Relaxed structures from a DFT study of interstitial O near the interface of amorphous ZrO2 on amorphous Al2O3

They can include metastable forms and reference structures, such as a clean host or a free molecule. Learned potentials proposed many of the starting structures, and made any amorphous part.

A periodic cell (Al104O317Zr80, charge -1, net moment 1 μB), relaxed in HSE06:
501
Lattice="11 11 0 -11 11 0 0 0 23.5601" pbc="T T T"
Al 3.277 6.965 0.002
O 6.463 13.625 0.012
Zr 0.044 6.598 0.105
Al 1.194 12.519 0.056
Al 3.296 18.13 0.104
O 0.683 4.494 0.155
O 0.692 15.512 0.155
Zr 0.032 17.553 0.16
Zr -6.386 13.186 0.393
Zr 1.172 20.45 0.415
O 3.619 5.248 0.548
O -3.746 7.294 0.452
O -1.503 14.194 0.501
O -1.396 3.094 0.561
Zr 1.443 9.484 0.625
Zr 4.898 9.462 0.636
O -8.674 11.14 0.63
Zr 4.536 13.087 0.582
O 3.732 16.411 0.583
O 2.315 11.315 0.822
Zr -2.828 12.769 0.814
Zr 8.11 12.843 0.839
O 4.795 7.407 0.925
Zr -2.852 8.927 1.041
Zr 8.294 9.033 1.039
O -0.735 8.366 1.089
Zr -6.448 9.943 1.071
O -0.747 19.357 1.069
O 1.782 7.452 1.177
O 1.742 18.55 1.264
O -6.576 7.759 1.425
O 8.658 11.015 1.427
O -2.339 10.944 1.482
O -3.644 16.32 1.466
O -3.61 4.992 1.613
O 0.875 1.954 1.693
O 6.477 9.736 1.742
O -4.6 9.8 1.724
O 0.604 12.991 1.659
Zr -5.707 5.717 1.939
Zr 5.205 5.676 1.941
O -5.971 14.586 1.937
O 3.43 9.467 1.979
O -6.597 12.044 1.993
O 4.97 14.647 2.035
O -0.817 5.9 2.149
O -0.828 16.969 2.094
Zr 0.008 3.83 2.163
O 4.446 12.05 2.245
Zr 0.015 14.763 2.152
O 0.865 20.773 2.441
O -3.986 12.61 2.634
O 1.086 9.53 2.684
O -7.598 9.873 2.716
O 7.035 12.648 2.662
Zr -8.887 11.583 2.773
Zr 2.541 11.301 3.043
O 1.585 4.354 3.12
Zr -0.406 7.982 3.106
O -2.451 8.903 3.113
O 8.581 8.96 3.123
O 1.596 15.355 3.102
Zr -0.333 19.028 3.112
Zr 2.974 18.951 3.234
O 3.796 6.373 3.289
Zr -2.7 16.433 3.26
Zr -2.726 5.346 3.404
O -4.351 6.695 3.407
O 6.618 6.704 3.439
Zr -3.502 10.762 3.424
Zr 7.428 10.776 3.428
O 3.908 17.167 3.387
Zr 2.803 8.162 3.476
O -1.539 14.668 3.526
O -1.52 3.605 3.566
Zr -5.804 13.38 3.579
Zr 5.237 13.455 3.691
O 1.278 18.053 3.919
O 1.205 7.047 4.003
O -7.683 12.634 4.107
O -4.004 14.999 4.149
O -1.916 11.757 4.228
O 9.048 11.696 4.258
O 3.377 12.713 4.264
O 6.951 14.944 4.25
O -1.634 6.937 4.443
O -4.908 9.622 4.449
O -1.62 17.95 4.405
O 6.072 9.624 4.463
O 3.241 9.912 4.466
O -9.996 11.735 4.474
O 1.066 11.752 4.473
O -6.531 15.07 4.537
Zr 2.661 5.094 4.587
Zr 2.619 16.027 4.61
O 4.424 15.033 4.716
Zr -3.54 7.961 4.885
Zr 7.434 7.962 4.897
O -0.131 8.953 5.018
Zr 8.364 13.502 5.031
Zr -2.62 13.557 4.968
O -0.074 19.95 4.994
O -7.533 8.443 5.121
O 6.48 12.5 5.226
O -4.556 12.593 5.195
Zr -0.527 10.866 5.509
O 3.509 7.824 5.617
O -2.53 9.688 5.634
Zr 10.416 10.824 5.551
O 1.898 3.457 5.67
O 8.506 9.613 5.699
O 1.815 14.452 5.702
O -3.482 6.013 5.752
O -3.493 17.067 5.797
Zr -5.07 15.733 5.92
Zr -8.671 12.442 5.96
Zr 2.323 12.462 6.023
Zr 5.821 15.831 6.026
Zr -0.105 7.16 6.114
Zr -6.219 9.486 6.133
Zr 4.691 9.569 6.123
Zr -0.097 18.171 6.123
O 1.603 5.941 6.193
O 1.617 16.969 6.205
O -0.961 1.943 6.273
O -0.774 5.176 6.313
O -6.867 11.451 6.29
O -0.964 12.99 6.275
O -0.774 16.202 6.33
O 4.177 5.904 6.421
O 4.126 11.546 6.465
O 4.193 16.99 6.534
O -4.495 8.367 6.648
O 6.436 8.403 6.636
O -3.258 14.547 6.635
O -3.229 3.484 6.718
O -9.714 10.903 6.794
O 1.271 10.91 6.814
O -6.118 14.326 7.135
Zr 0.793 4.172 7.226
O 4.9 14.33 7.215
Zr 0.758 15.17 7.261
Zr -5.255 12.464 7.406
Zr -2.474 5.247 7.542
O 1.106 8.138 7.467
Zr 5.784 12.49 7.47
Zr -2.487 16.294 7.548
O 1.114 19.129 7.479
Zr 2.886 7.021 7.638
Zr 7.777 9.741 7.578
Zr -3.183 9.772 7.552
O -1.08 10.503 7.572
O 9.928 10.48 7.599
O -3.219 11.869 7.636
O -1.576 7.305 7.672
O 7.797 11.833 7.683
Zr 2.887 17.947 7.722
O -1.57 18.308 7.687
O 1.596 2.349 7.909
O -5.173 10.414 7.9
O 5.8 10.417 7.895
O -4.533 5.331 8.006
O -7.221 8.789 7.961
O 3.732 8.868 7.992
O 1.597 13.36 7.966
O -4.549 16.309 7.964
Zr -1.435 12.64 8.242
Zr -1.418 1.638 8.254
O -0.941 3.748 8.435
O -0.979 14.755 8.44
O 1.578 5.517 8.541
Zr 0.741 9.928 8.482
Zr 0.752 20.913 8.469
O 1.561 16.492 8.581
O -6.987 12.05 8.904
Zr -5.883 15.275 8.995
Zr 5.129 15.287 9.044
O 4.087 12.113 9.067
O -4.831 13.474 9.179
O 6.229 13.506 9.229
O 4.118 6.114 9.42
O 0.026 0.763 9.521
O 8.357 9.25 9.472
O -2.628 9.277 9.457
Zr -6.67 10.086 9.532
O -0.012 11.754 9.532
O 4.111 17.108 9.467
O -2.362 5.596 9.566
Zr 4.324 10.109 9.566
O -2.384 16.611 9.578
O 3.243 3.676 9.749
O -8.782 10.46 9.808
O 2.207 10.503 9.813
Zr -8.723 12.813 9.774
Zr 2.266 12.834 9.843
O 3.248 14.689 9.8
Zr -1.513 7.464 9.906
Zr -1.512 18.467 9.926
O -2.015 2.195 10.123
O 0.075 8.736 10.052
O -2.05 13.2 10.117
O 0.071 19.744 10.057
O -5.231 8.549 10.175
O 5.766 8.554 10.174
O 2.315 7.441 10.326
O 2.31 18.438 10.321
Zr 2.17 5.365 10.462
Zr 2.16 16.356 10.513
O 0.865 3.758 10.646
Zr -1.363 4.075 10.613
Zr -1.384 15.075 10.618
O -5.135 11.003 10.661
O 5.866 10.99 10.722
O 0.864 14.732 10.664
O -5.377 15.086 11.036
O -0.342 6.093 11.094
Zr -6.525 7.328 11.113
Zr 4.474 7.324 11.086
Zr -5.383 12.938 11.067
Zr 5.553 12.928 11.062
O 5.592 15.081 11.076
O -0.338 17.08 11.101
Zr -3.705 9.637 11.17
Zr 7.3 9.63 11.194
Zr -0.789 0.881 11.463
O -7.324 9.172 11.461
O 3.668 9.169 11.46
Zr -0.807 11.877 11.465
O -7.281 12.646 11.46
O 3.666 12.665 11.532
O -2.534 7.88 11.579
Zr 1.566 8.967 11.592
O -2.519 18.876 11.609
Zr 1.571 19.976 11.583
O 1.311 1.462 11.733
O 1.27 12.455 11.785
O -2.756 11.341 11.923
O 8.265 11.325 11.912
O -2.741 4.476 12.122
O -2.744 15.488 12.128
O 3.277 5.93 12.199
O -4.812 6.596 12.186
O 6.184 6.601 12.195
O 3.264 16.943 12.216
O -0.798 2.755 12.252
Al -4.457 4.865 12.257
O -0.049 10.125 12.292
O -0.828 13.764 12.252
Al -4.46 15.871 12.255
O -0.032 21.132 12.296
Al 0.903 3.196 12.362
Al 0.875 14.198 12.392
Al -0.204 6.29 12.866
Al -8.257 12.229 12.906
O -4.532 13.108 12.9
O 6.441 13.07 12.889
Al -0.21 17.296 12.873
O 1.153 7.472 13.025
Al 2.708 12.229 12.967
O 1.146 18.478 13.027
Al -3.427 7.37 13.102
O -4.023 9.119 13.144
Al -3.428 18.364 13.126
O 0.694 4.793 13.218
O 6.98 9.11 13.167
O 0.693 15.806 13.231
O -8.892 10.491 13.408
O 2.1 10.463 13.412
Al 8.092 12.334 13.481
Al -2.887 12.353 13.497
O 2.199 2.879 13.564
O 2.185 13.9 13.585
O -1.881 6.327 13.67
O -1.877 17.322 13.689
Al 2.78 6.58 13.814
O -6.761 11.65 13.828
O -1.17 11.773 13.839
O 9.816 11.759 13.836
Al 2.757 17.596 13.824
O 4.206 11.648 13.877
O -4.374 4.652 14.012
O -4.368 15.651 14.018
Al -2.59 4.556 14.098
O -7.441 8.201 14.137
O 3.571 8.186 14.149
Al 0.311 10.678 14.058
Al -2.583 15.57 14.118
Al 0.306 21.679 14.069
O -2.38 2.82 14.42
Al -7.423 10.024 14.428
Al 3.566 10.006 14.448
Al -5.375 12.538 14.378
Al 5.61 12.532 14.391
O -2.355 13.836 14.441
O 4.398 5.886 14.685
O -3.97 11.471 14.688
O 7.023 11.466 14.693
O 4.391 16.897 14.665
Al 1.499 4.051 14.848
Al -4.14 9.699 14.818
Al 6.861 9.7 14.836
O -4.217 7.34 14.886
O 6.8 7.325 14.913
Al 1.522 15.065 14.874
O 0.807 1.171 15.127
Al -0.826 2.098 15.096
O 0.846 12.173 15.108
Al -0.788 13.115 15.097
O 1.957 5.79 15.239
Al -6.082 7.559 15.187
Al 4.933 7.551 15.206
Al -5.57 15.634 15.29
Al 5.416 15.644 15.278
O 1.961 16.808 15.269
O -5.808 9.503 15.427
O 5.196 9.499 15.441
O -0.211 9.626 15.377
O -0.195 20.617 15.391
O -0.208 3.805 15.467
O -5.768 13.84 15.521
O 5.206 13.862 15.498
O -0.177 14.818 15.495
O -2.78 9.179 15.82
O 8.219 9.177 15.839
O -2.601 5.197 15.942
O 3.014 10.713 15.978
O -7.959 10.756 15.956
O -2.575 16.203 15.977
Al -2.812 7.308 16.075
Al -2.795 18.305 16.112
O 2.355 3.15 16.177
Al -8.834 12.294 16.233
O 2.374 14.151 16.201
Al 2.188 12.282 16.25
O -1.039 7.063 16.361
O -1.017 18.063 16.395
Al -1.681 10.404 16.539
O -1.403 12.203 16.489
O 9.53 12.186 16.491
Al -0.817 5.152 16.584
Al 9.3 10.391 16.573
Al -0.772 16.16 16.626
Al 0.041 8.435 16.655
Al 0.06 19.44 16.679
O -6.66 7.396 16.853
O 4.402 7.419 16.877
Al 2.169 6.174 16.983
O -5.133 15.869 17.046
O 5.832 15.87 17.046
Al 2.227 17.206 17.013
Al -6.644 10.28 17.163
Al 4.377 10.266 17.166
O 1.607 7.865 17.296
O 5.216 11.77 17.275
Al -5.518 13.409 17.286
Al 5.445 13.433 17.266
O -5.747 11.745 17.367
O 1.616 18.878 17.351
Al -3.378 4.598 17.473
O 0.656 5.423 17.506
O -3.77 13.807 17.526
O 7.192 13.809 17.485
Al -3.351 15.597 17.499
O 0.7 16.448 17.564
O -3.657 7.164 17.659
O -3.604 18.203 17.723
O -0.632 9.687 17.796
O -2.973 10.937 17.828
Al -2.511 12.618 17.763
Al 8.413 12.595 17.765
O -0.636 20.683 17.813
O 8.017 10.895 17.92
O -8.554 12.495 17.937
Al 2.501 3.337 17.965
O 3.161 5.16 18.047
Al -5.384 7.633 18.007
Al 5.66 7.656 18.04
O 2.462 12.502 17.958
Al 2.521 14.347 17.988
O -1.492 4.318 18.073
O -1.429 15.297 18.098
O 3.183 16.159 18.083
O -5.428 9.361 18.219
O 5.598 9.385 18.273
O -8.014 10.022 18.39
O 2.994 10.02 18.393
O -6.633 14.144 18.535
Al 4.879 4.965 18.588
O 4.386 14.148 18.589
Al 4.901 15.967 18.642
Al 2.134 8.599 18.829
Al -4.049 10.172 18.946
Al 2.135 19.616 18.887
O 1.113 3.489 19.128
Al 6.986 10.107 19.092
Al 0.064 4.981 19.186
O -3.465 5.073 19.208
O 1.171 14.495 19.192
O -3.386 16.058 19.226
O -1.994 2.07 19.319
O 5.339 6.544 19.344
O -1.884 13.005 19.332
Al 0.137 15.997 19.25
O -5.685 6.578 19.36
Al -3.017 6.898 19.422
Al -0.281 10.321 19.417
Al 2.694 11.449 19.445
Al -8.317 11.455 19.439
Al -0.305 21.356 19.418
O -1.279 6.711 19.52
Al -2.993 17.892 19.505
O -3.277 8.784 19.723
O -1.255 17.785 19.668
Al -2.278 3.824 19.785
O 0.669 8.892 19.794
O -10.135 11.589 19.768
O 0.88 11.566 19.778
Al -2.205 14.78 19.774
O 0.664 19.946 19.832
O 7.619 8.716 19.956
O 1.114 6.162 20.067
O 3.05 7.847 20.092
O 1.127 17.192 20.183
O 3.034 18.884 20.187
O -4.257 11.366 20.319
Al 1.004 2.271 20.403
O 6.676 11.358 20.382
O -8.247 12.949 20.447
Al 1.007 13.243 20.446
O -5.67 15.361 20.391
Al -0.041 7.433 20.488
O 9.447 10.849 20.527
O 2.759 12.925 20.499
O 5.279 15.43 20.479
O -1.495 10.74 20.589
Al -7.024 14.162 20.553
Al 3.939 14.193 20.601
Al 0.009 18.506 20.605
O -0.822 4.207 20.731
O 3.829 10.54 20.73
O -7.234 10.584 20.745
Al 8.202 12.304 20.738
O -0.77 15.191 20.741
Al -2.688 12.22 20.76
Al 2.66 6.226 20.93
Al 2.686 17.272 21.036
Al 5.677 5.973 21.13
O -3.168 13.984 21.072
O 7.722 14.049 21.067
Al -5.289 6.057 21.189
O -3.721 6.9 21.162
O -3.706 17.734 21.209
O 2.939 4.441 21.296
Al 3.967 8.772 21.324
Al -3.706 8.637 21.439
Al -7.023 8.834 21.392
Al -5.716 11.221 21.442
O 2.939 15.479 21.39
Al 5.225 11.336 21.48
O -5.946 13.177 21.592
O 5.018 13.195 21.61
O -5.311 9.305 21.681
O 4.256 6.808 21.837
Al 7.291 8.446 21.765
O -6.684 6.924 21.947
Al -4.624 14.393 21.867
Al 6.296 14.435 21.932
O 5.633 9.158 21.979
O 0.426 2.411 22.1
O 0.42 13.37 22.147
O -0.186 7.841 22.167
Al -1.326 10.569 22.339
Al 9.603 10.765 22.268
O 0.066 19.022 22.302
O -2.374 11.988 22.524
O 8.544 12.136 22.495
Al -0.7 3.846 22.563
O -4.645 5.059 22.632
O 1.894 6.275 22.566
O -2.567 9.326 22.6
O 8.501 9.48 22.59
Al -0.691 14.853 22.56
O -4.706 15.998 22.6
O 1.951 17.331 22.685
O 3.092 8.824 22.936
O -1.579 16.541 22.906
O -1.61 5.438 22.982
Al 2.412 4.453 23.061
O -7.864 8.921 23.055
O 0.221 10.797 23.13
O -10.871 10.963 23.068
O -5.922 11.292 23.213
Al 2.477 15.526 23.162
O 5.06 11.276 23.252
Al -3.307 16.847 23.308
O -8.269 13.692 23.398
Al 1.251 1.512 23.511
Al -3.26 5.69 23.538
O 7.387 7.575 23.544
O -4.419 13.592 23.503
O 2.742 13.772 23.542

A periodic cell (Al104O317Zr80, charge -2), relaxed in HSE06:
501
Lattice="11 11 0 -11 11 0 0 0 23.5601" pbc="T T T"
Al 3.262 6.982 0.013
O 6.477 13.627 0.017
O 0.666 4.498 0.133
Zr 0.022 6.603 0.087
Al 1.222 12.504 0.056
Al 3.279 18.137 0.121
O 0.695 15.508 0.168
Zr 0.015 17.552 0.169
Zr -6.379 13.201 0.393
Zr 1.162 20.457 0.445
O -3.772 7.304 0.452
O -1.461 14.156 0.527
O -1.398 3.082 0.562
O 3.591 5.273 0.573
O -8.67 11.141 0.641
Zr 4.55 13.087 0.569
O 3.725 16.421 0.595
Zr 1.415 9.469 0.658
Zr 4.838 9.5 0.718
O 2.356 11.283 0.781
Zr -2.834 12.756 0.807
O 4.798 7.427 0.927
Zr 8.11 12.819 0.85
Zr 8.264 9.036 1.041
O 1.703 7.453 1.129
O -0.768 8.367 1.087
Zr -2.881 8.946 1.067
Zr -6.459 9.952 1.086
O -0.759 19.367 1.072
O 1.726 18.547 1.275
O -6.591 7.775 1.436
O 8.678 11 1.411
O -2.344 10.942 1.461
O -3.66 16.329 1.488
O -3.622 5.006 1.619
O 0.876 1.954 1.69
O 0.704 12.971 1.698
O 6.468 9.742 1.768
O -4.622 9.824 1.758
Zr -5.712 5.73 1.949
O -5.972 14.611 1.923
Zr 5.162 5.721 1.996
O -6.627 12.072 1.999
O 4.974 14.65 2.033
Zr -0.029 3.823 2.128
O -0.833 5.889 2.139
O 3.4 9.433 2.065
O -0.842 16.973 2.1
O 4.438 12.047 2.233
Zr 0.029 14.742 2.155
O 0.873 20.774 2.457
O -4.017 12.613 2.566
O 1.049 9.556 2.705
O -7.594 9.888 2.746
O 7.026 12.617 2.656
Zr -8.847 11.62 2.781
O 1.584 4.345 3.05
Zr 2.502 11.373 3.018
Zr -0.416 7.986 3.097
O -2.463 8.918 3.125
O 8.566 8.946 3.125
O 1.588 15.375 3.108
Zr -0.364 19.037 3.112
O 3.746 6.462 3.301
Zr -2.711 16.421 3.27
Zr 2.951 18.969 3.263
Zr -2.724 5.352 3.408
O -4.363 6.693 3.417
O 3.888 17.184 3.389
O 6.591 6.691 3.469
Zr -3.541 10.802 3.481
Zr 7.432 10.759 3.495
O -1.533 14.671 3.517
O -1.518 3.61 3.558
Zr -5.769 13.432 3.567
Zr 2.785 8.261 3.694
Zr 5.246 13.453 3.68
O 1.18 7.043 4.037
O 1.244 18.077 3.953
O -7.643 12.692 4.123
O -4.021 14.95 4.134
O 9.096 11.723 4.202
O -1.873 11.762 4.153
O 3.36 12.789 4.232
O 6.958 14.929 4.243
O -1.631 6.942 4.429
O -1.635 17.947 4.411
Zr 2.611 5.085 4.505
O -4.926 9.574 4.455
O 6.033 9.586 4.462
O 3.222 10.104 4.487
O -9.949 11.748 4.479
O 1.041 11.806 4.465
O -6.519 15.193 4.491
Zr 2.642 16.01 4.612
O 4.456 15.053 4.713
Zr -3.525 7.966 4.876
Zr 7.422 7.952 4.912
Zr -2.599 13.534 4.945
O -0.127 8.96 5.018
Zr 8.373 13.497 5.016
O -0.115 19.961 5.003
O -4.453 12.448 5.064
O -7.548 8.426 5.152
O 6.517 12.456 5.196
Zr -0.527 10.883 5.492
Zr 10.431 10.854 5.529
O 1.89 3.461 5.643
O 3.533 7.916 5.641
O -2.55 9.747 5.611
O 8.44 9.712 5.637
O -3.446 5.998 5.729
O 1.835 14.451 5.712
O -3.485 17.041 5.797
Zr -8.626 12.457 5.973
Zr 2.336 12.453 6.003
Zr -5.063 15.725 5.951
Zr 5.856 15.832 6.025
Zr -0.046 7.179 6.11
Zr -6.2 9.463 6.145
Zr 4.654 9.578 6.12
Zr -0.057 18.161 6.096
O 1.689 5.943 6.175
O 1.667 16.964 6.206
O -0.963 1.931 6.258
O -0.711 5.205 6.325
O -6.839 11.418 6.286
O -0.977 12.946 6.266
O -0.718 16.183 6.303
O 4.137 11.593 6.489
O -3.228 14.518 6.6
O 4.238 16.995 6.558
O -3.194 3.495 6.704
O -4.459 8.341 6.651
O 6.464 8.395 6.655
O -9.696 10.922 6.793
O 1.278 10.907 6.794
O 4.283 5.623 6.899
O -6.06 14.194 7.016
Zr 0.855 4.2 7.238
O 4.935 14.341 7.213
Zr 0.798 15.172 7.274
Zr -2.433 5.264 7.529
O 1.123 8.137 7.464
Zr -5.231 12.418 7.456
Zr 5.791 12.493 7.499
Zr -2.432 16.268 7.532
O 1.135 19.132 7.462
Zr 3.002 6.993 7.575
Zr -3.155 9.744 7.554
Zr 7.776 9.76 7.559
O -1.062 10.484 7.569
O 9.935 10.476 7.574
O -1.584 7.337 7.66
O -3.209 11.843 7.681
O 7.805 11.852 7.7
Zr 2.912 17.951 7.718
O -1.541 18.296 7.654
O 1.634 2.361 7.894
O -5.156 10.36 7.915
O 5.811 10.423 7.906
O -4.492 5.341 8.005
O -7.213 8.784 7.981
O 3.759 8.869 8.029
O 1.615 13.347 7.964
O -4.427 16.215 8.015
Zr -1.404 1.653 8.241
Zr -1.419 12.621 8.243
O -0.905 3.755 8.421
O -0.95 14.741 8.423
Zr 0.762 20.912 8.446
Zr 0.771 9.912 8.462
O 1.603 5.561 8.55
O 1.575 16.511 8.588
O -6.972 12.039 8.909
Zr -5.973 15.343 8.857
Zr 5.153 15.313 9.038
O 4.134 12.133 9.105
O -4.873 13.525 9.14
O 6.253 13.533 9.233
O 0.041 0.776 9.504
O 4.115 6.142 9.531
O 8.358 9.241 9.453
O -2.618 9.289 9.474
O -0.004 11.75 9.534
O 4.127 17.123 9.48
O -2.329 5.607 9.554
Zr -6.657 10.084 9.551
Zr 4.34 10.106 9.584
O -2.322 16.614 9.561
O 3.235 3.66 9.732
O -8.78 10.459 9.805
O 2.226 10.528 9.796
Zr -8.729 12.805 9.776
Zr 2.276 12.832 9.845
O 3.265 14.697 9.78
Zr -1.5 7.484 9.912
Zr -1.496 18.469 9.909
O 0.083 19.748 10.044
O -1.998 2.21 10.113
O 0.086 8.752 10.055
O -2.044 13.205 10.108
O -5.23 8.56 10.201
O 5.762 8.558 10.216
O 2.319 18.438 10.349
O 2.298 7.449 10.448
Zr 2.185 5.383 10.472
Zr 2.176 16.352 10.515
Zr -1.349 4.09 10.608
Zr -1.376 15.074 10.611
O 0.868 3.773 10.654
O -5.12 11.043 10.651
O 5.889 11 10.733
O 0.885 14.724 10.664
Zr 5.542 12.936 11.043
Zr -5.427 13.006 11.014
O -5.395 15.127 10.98
O -0.341 6.109 11.111
Zr -6.526 7.335 11.134
O 5.593 15.094 11.074
O -0.316 17.08 11.101
Zr 4.462 7.344 11.166
Zr 7.313 9.625 11.185
Zr -3.706 9.66 11.173
Zr -0.788 0.889 11.451
O -7.323 9.185 11.474
O 3.667 9.217 11.482
Zr -0.8 11.875 11.461
O -7.307 12.645 11.456
O 3.658 12.689 11.544
O -2.533 7.892 11.583
Zr 1.567 8.982 11.62
O -2.506 18.868 11.598
Zr 1.571 19.982 11.578
O 1.298 1.465 11.735
O 1.27 12.448 11.791
O -2.742 11.346 11.925
O 8.276 11.329 11.903
O -2.736 4.486 12.118
O -2.748 15.494 12.108
O -0.802 2.759 12.25
O 3.272 5.903 12.242
O -4.811 6.6 12.193
O 6.188 6.61 12.215
O -0.826 13.767 12.247
Al -4.472 15.874 12.217
O 3.268 16.935 12.227
Al -4.454 4.869 12.256
O -0.062 10.128 12.31
O -0.038 21.133 12.288
Al 0.897 3.206 12.365
Al 0.878 14.196 12.394
Al -0.205 6.301 12.88
Al -8.271 12.23 12.907
O -4.545 13.119 12.857
O 6.439 13.073 12.876
Al -0.202 17.295 12.87
Al 2.706 12.23 12.972
O 1.149 18.481 13.038
Al -3.427 7.379 13.101
O 1.144 7.483 13.071
O -4.029 9.126 13.145
Al -3.415 18.364 13.121
O 0.677 4.794 13.234
O 7.005 9.111 13.165
O 0.696 15.803 13.236
O -8.899 10.49 13.407
O 2.092 10.469 13.428
Al 8.092 12.339 13.468
Al -2.893 12.369 13.477
O 2.191 2.881 13.566
O 2.178 13.893 13.596
O -1.886 6.334 13.677
O -1.873 17.318 13.684
Al 2.765 6.581 13.832
O -6.776 11.658 13.829
O -1.175 11.784 13.846
O 9.813 11.761 13.835
Al 2.752 17.596 13.829
O 4.205 11.649 13.877
O -4.375 4.651 14.01
O -4.379 15.65 13.993
Al -2.59 4.561 14.094
O -7.438 8.202 14.135
O 3.584 8.187 14.134
Al 0.3 10.685 14.069
Al -2.596 15.575 14.099
Al 0.298 21.678 14.063
Al -5.382 12.556 14.339
O -2.381 2.824 14.414
Al -7.427 10.026 14.425
Al 3.57 10.009 14.448
Al 5.612 12.537 14.378
O -2.363 13.846 14.43
O 4.394 5.892 14.707
O -3.982 11.489 14.666
O 7.024 11.471 14.683
O 4.389 16.898 14.67
Al -4.146 9.718 14.813
Al 6.867 9.706 14.83
Al 1.492 4.05 14.852
O -4.221 7.339 14.886
O 6.803 7.325 14.914
Al 1.519 15.061 14.88
O 0.804 1.169 15.125
Al -0.83 2.098 15.093
O 0.836 12.171 15.126
Al -0.799 13.119 15.099
Al -6.081 7.561 15.187
Al 4.939 7.555 15.207
O 1.95 5.786 15.252
Al -5.567 15.636 15.28
Al 5.416 15.644 15.277
O 1.959 16.805 15.274
O -5.811 9.509 15.426
O 5.201 9.503 15.433
O -0.222 9.63 15.387
O -0.199 20.618 15.39
O -0.212 3.801 15.477
O -5.768 13.842 15.506
O 5.207 13.862 15.493
O -0.18 14.815 15.499
O -2.791 9.188 15.817
O 8.218 9.18 15.842
O -2.605 5.197 15.942
O -7.968 10.748 15.957
O 3.016 10.709 15.982
O -2.581 16.202 15.974
Al -2.82 7.314 16.074
Al -2.8 18.307 16.114
O 2.352 3.145 16.177
Al -8.839 12.289 16.232
O 2.373 14.147 16.207
Al 2.185 12.277 16.258
O -1.047 7.068 16.365
O -1.022 18.064 16.395
Al -1.687 10.404 16.541
O -1.421 12.204 16.486
O 9.529 12.188 16.489
Al -0.825 5.152 16.586
Al 9.301 10.393 16.574
Al -0.78 16.157 16.625
Al 0.035 8.438 16.663
Al 0.058 19.44 16.678
O -6.663 7.403 16.853
O 4.399 7.443 16.878
Al 2.158 6.173 16.991
O -5.136 15.868 17.04
O 5.83 15.871 17.044
Al 2.221 17.201 17.017
Al -6.649 10.276 17.163
Al 4.38 10.263 17.17
O 1.603 7.867 17.301
O 5.218 11.767 17.271
Al -5.526 13.406 17.273
Al 5.444 13.43 17.261
O -5.759 11.744 17.37
O 1.611 18.876 17.354
Al -3.383 4.597 17.471
O 0.646 5.424 17.509
O -3.779 13.803 17.522
O 7.19 13.808 17.483
Al -3.357 15.591 17.495
O 0.691 16.448 17.564
O -3.662 7.168 17.661
O -3.608 18.203 17.724
O -0.64 9.691 17.803
O -2.983 10.931 17.832
Al -2.523 12.613 17.765
Al 8.414 12.597 17.764
O -0.634 20.684 17.814
O 8.021 10.897 17.918
O -8.559 12.49 17.937
Al 2.5 3.332 17.964
O 3.155 5.159 18.046
Al -5.39 7.631 18.01
Al 5.657 7.659 18.044
O 2.462 12.497 17.966
Al 2.524 14.341 17.995
O -1.498 4.314 18.072
O -1.432 15.287 18.095
O 3.18 16.157 18.084
O -5.434 9.359 18.223
O 5.605 9.388 18.28
O -8.018 10.018 18.393
O 2.999 10.021 18.4
O -6.638 14.143 18.526
Al 4.874 4.962 18.582
O 4.388 14.144 18.583
Al 4.898 15.961 18.644
Al 2.138 8.601 18.834
Al 2.129 19.612 18.892
Al -4.055 10.165 18.955
O 1.11 3.486 19.126
Al 6.997 10.106 19.094
Al 0.061 4.978 19.187
O -3.471 5.072 19.205
O 1.168 14.495 19.191
O -3.388 16.054 19.22
O -1.992 2.069 19.318
O 5.324 6.541 19.337
O -1.884 12.995 19.328
Al 0.131 15.996 19.25
O -5.692 6.573 19.361
Al -3.025 6.897 19.426
Al -0.282 10.323 19.424
Al -8.318 11.453 19.441
Al -0.308 21.351 19.424
O -1.285 6.708 19.511
Al 2.697 11.447 19.458
Al -2.991 17.889 19.499
O -3.287 8.778 19.734
O -1.25 17.755 19.655
Al -2.282 3.823 19.781
O 0.667 8.892 19.791
O -10.135 11.583 19.77
O 0.88 11.567 19.787
Al -2.205 14.774 19.77
O 0.654 19.935 19.835
O 7.65 8.721 19.949
O 1.113 6.164 20.059
O 3.047 7.855 20.104
O 1.129 17.185 20.185
O 3.026 18.885 20.194
O -4.262 11.361 20.322
Al 1 2.266 20.401
O 6.684 11.359 20.377
O -8.251 12.951 20.444
Al 1.004 13.247 20.45
O -5.675 15.36 20.385
Al -0.047 7.432 20.476
O 9.452 10.851 20.535
O 2.756 12.931 20.501
O 5.277 15.422 20.477
O -1.497 10.73 20.597
Al -7.029 14.164 20.556
Al 3.943 14.187 20.62
Al 0.001 18.491 20.603
O -0.823 4.207 20.725
O 3.817 10.544 20.746
Al 8.206 12.303 20.739
O -0.768 15.172 20.746
O -7.24 10.585 20.752
Al -2.691 12.213 20.756
Al 2.659 6.232 20.931
Al 2.681 17.272 21.047
Al 5.673 5.975 21.126
O -3.177 13.976 21.056
O 7.725 14.05 21.066
Al -5.3 6.051 21.193
O -3.73 6.892 21.167
O -3.719 17.744 21.184
O 2.941 4.445 21.299
Al 3.968 8.772 21.345
Al -7.033 8.833 21.403
Al -5.72 11.22 21.45
O 2.942 15.48 21.4
Al -3.715 8.63 21.455
Al 5.247 11.287 21.497
O -5.951 13.176 21.589
O 5.024 13.181 21.624
O -5.321 9.304 21.688
O 4.259 6.816 21.842
Al 7.288 8.448 21.76
O 5.641 9.191 21.95
Al -4.627 14.394 21.854
Al 6.302 14.426 21.938
O -6.692 6.924 21.952
O 0.421 2.406 22.098
O -0.221 7.839 22.148
O 0.434 13.364 22.158
Al 9.6 10.762 22.279
O 0.027 18.995 22.297
Al -1.336 10.563 22.353
O -2.375 11.991 22.514
O 8.546 12.14 22.496
Al -0.714 3.843 22.554
O -4.663 5.053 22.635
O 1.889 6.282 22.555
O -2.587 9.33 22.614
O 8.489 9.485 22.592
Al -0.686 14.839 22.572
O -4.701 15.999 22.586
O 1.942 17.332 22.692
O -1.592 16.506 22.923
O -1.64 5.421 22.975
O 3.097 8.827 22.964
Al 2.406 4.468 23.065
O -7.879 8.921 23.063
O -10.865 10.959 23.066
O 0.208 10.795 23.153
O -5.921 11.297 23.223
Al 2.478 15.53 23.172
O 5.087 11.27 23.27
Al -3.317 16.832 23.334
O -8.267 13.703 23.397
Al 1.256 1.513 23.511
Al -3.281 5.698 23.54
O 7.395 7.564 23.529
O -4.416 13.602 23.487
O 2.756 13.775 23.538
